First-principles data

When CeHfO6Sr2 (P2_1/c, #14) is calculated with r²SCAN, the bulk modulus B0 is 142 GPa.
We ran r2SCAN+rVV10 on the (001) facet of Ag2F7NO (C2, #5) and found that its γ_surf is 0.2 J/m2.